Calculated properties

| compound | symmetry | case | method | calculated direct band gap [eV] | measured |
|---|---|---|---|---|---|
| Janus SnSSe | - | free-standing 2D crystal, 2L | r2SCAN+D3(BJ) | 1.542 | - |
| 3R-tungsten disulfide | R3m | - | HSE06@PBE | 2.368 | smallest direct gap = 2.06 eV (3R, 77 K, A exciton transition energy, exciton binding not added) |